{"compound": "cubic barium tin oxide", "space_group": "No. 221", "system": "Ag_Sn defect, 1 in 7", "method": "HLE16", "cell spin magnetic moment [Bohr magnetons]": 1, "largest on-site spin moment [Bohr magnetons]": 0.245}
{"compound": "CaTiGeO₅", "space_group": "No. 15", "system": "Ta_Ti defect, 1 in 4", "method": "r²SCAN", "cell spin magnetic moment [Bohr magnetons]": 1, "largest on-site spin moment [Bohr magnetons]": 0.368}
{"compound": "Co₃Ni₂O₈", "space_group": "No. 12", "system": "Va_O⁰ defect (next to 2 Co and 1 Ni), 26-atom cell", "method": "r²SCAN", "cell spin magnetic moment [Bohr magnetons]": 8.025, "largest on-site spin moment [Bohr magnetons]": 1.613}
{"compound": "Al₆C₃N₂", "space_group": "No. 166", "system": "Sn_Al defect (next to 1 C and 3 N), 1 in 24", "method": "r²SCAN", "remark": "doubtful", "cell spin magnetic moment [Bohr magnetons]": 0.125, "largest on-site spin moment [Bohr magnetons]": 0.002}